formula	space group	case	method	remark	result
Ag3Sn	I4/mmm	-	r2SCAN	-	lattice parameter a 4.238 angstrom; cell parameter along the c axis 8.403 angstrom
Ba₄Mg₂RhCu	P6̄m2	neutral rhodium-on-magnesium antisite defect (Rh_Mg) (next to 3 Rh), 32-atom cell	WC	-	density of states within about 0.4 eV of the Fermi energy 0.739 states/eV per atom
(111) K₂VBr₆ surface	Fm3̄m	17.6 Å film	r2SCAN	-	average nearest-neighbour interatomic distance 2.719 angstrom; film thickness t from the outermost nuclear positions 14.87 angstrom; smallest interatomic separation 2.462 angstrom
Sn₂S₃	-	neutral sulfur vacancy (V_S) (4-fold site) in a sheet, 30-atom cell	PBEsol+D3(BJ)	-	ionization potential 5.24 eV
ScAuIn₅	P4/mmm	neutral indium vacancy (V_In) (12-fold site), 28-atom cell, from the pure elements	r2SCAN+SOC	doubtful: it includes the strain energy of another functional's geometry	formation enthalpy 0.05 eV
NbCoTe₂	Cmce	atomically thin sheet, 1 layer	HSE06+D3(BJ)	-	theoretical VBM–CBM gap 0.00 eV
(112̄0) ordered Ba₀.₅Ca₀.₅F surface	R3̄m	10.9 Å film	HSEsol	doubtful: it includes the strain energy of another functional's geometry	surface energy σ 0.44 J m⁻²
(100) ZrPt₇Si₂ surface	I4/mmm	7.9 Å film	optPBE-vdW	doubtful: it includes the strain energy of another functional's geometry	surface energy σ 1.90 J m⁻²
(101) TaRh₂ surface	I4₁/amd	7.6 Å film	HSE06	-	density of states within about 0.2 eV of the Fermi energy 0.498 states/eV per atom
Hf₂MoPb	P4/mmm	-	r2SCAN	-	density of states within about 0.4 eV of the Fermi energy 0.458 states/eV per atom
ZrPd5In4	P4/mmm	-	optB88-vdW	doubtful: it includes the strain energy of another functional's geometry	formation energy from the elements -0.49 eV/atom
CoRh₂Pd₁₂	C2/m	-	r2SCAN	doubtful: the cells may be in different spin or electronic states, so their differences needn't come from the stated change	net spin moment 0.63 μB per atom
(100) LuAgTe₂ surface	P4̄2₁m	13.7 Å film	PBEsol	-	ionization potential 5.35 eV
Pt2Si	P31m	Zn substituting for Pt (4-fold site), 1 in 18	HSE06	-	density of states within about 0.4 eV of the Fermi energy 0.100 states/eV per atom
Ni4AlGe	Pmc21	In substituting for Al, 1 in 4	r2SCAN+SOC	doubtful: it includes the strain energy of another functional's geometry	ΔE_sub 1.64 eV
PdAu₉Ag₂	P4/mmm	neutral silver vacancy (V_Ag), 24-atom cell	r2SCAN	-	maximum host-atom displacement 0.062 angstrom